First-principles data

- beta-silicon nitride, C-Ti pair (C(Si)–Ti(Si)), μ_tot(q = 0) = 0 μB, μ_tot(q = -1) = 1 μB, q = -1 in a metastable atomic configuration: HISS mass-weighted displacement ΔQ between the charge states (0/-1) 1.07 amu^½ Å, largest displacement of an atom between the charge states (0/-1) 0.09 Å
- alpha-quartz silicon dioxide in P3_221, vacancy-H pair (V(Si)–H(i)), total spin moment of 0 μB in the -1 charge state and 1 μB in the -2 charge state: HISS (remark: one charge is never the lowest (negative U)) mass-weighted displacement ΔQ between the charge states (-1/-2) 7.17 amu^½ Å, largest displacement of an atom between the charge states (-1/-2) 1.11 Å
- wurtzite AlN in P63mc, Mg on Al's site, net spin 1 μB at charge 0 and 0 μB at charge -1: DFT-HSE06 mass-weighted displacement ΔQ between the charge states (0/-1) 1.14 amu^½ Å, largest displacement of an atom between the charge states (0/-1) 0.13 Å
- ordered Hf0.5Zr0.5O2 in Pc, Ta-H pair (Ta(Hf)–H(i)), μ_tot(q = -1) = 1 μB, μ_tot(q = -2) = 0 μB, q = -2 in a metastable atomic configuration: DFT-HSE06 mass-weighted displacement ΔQ between the charge states (-1/-2) 4.71 amu^½ Å, largest displacement of an atom between the charge states (-1/-2) 0.27 Å